Simulation summary

| Compound | System | Theory | Remark | Result |
|---|---|---|---|---|
| CH3C(O)CHC(O)CH2O* dissociation to CH3C(O)CHC(CH2)O* + O* at the (111) surface of copper | - | rev-vdW-DF2 | - | TS C···O distance (bond cleavage) 2.26 Å; ν_imag of the transition state (magnitude, slab frozen) 181 cm^-1; transition-state net Bader charge of the adsorbate -1.70 e; ZPE correction to the forward barrier -0.09 eV |
| an adatom of F on free-standing monolayer 1T-HfS2 | - | r2SCAN+rVV10 | depends on the cell's size; not checked against measurements | defect formation energy in the neutral charge state, with the chemical potential set by F2 gas -1.63 eV |
| the reaction CH3CH* → CH3C* + H* on Si-terminated tetragonal MoSi2(112) | - | RPBE//rev-vdW-DF2 | - | barrier height from the adsorbed reactant to the transition state 0.82 eV |
| non-crystalline In–Ga–Zn oxide with [In]:[Ga]:[Zn] = 2:2:1 | O atom (bonded to 1 In and 2 Zn at 1.91 to 2.11 Å), defect-free, quenched sample 3 | r²SCAN | such values missed their lab check; a learned potential made the glass | nuclear quadrupole coupling constant C_Q of ¹⁷O 4.87 MHz; quadrupolar asymmetry parameter η_Q 0.62 |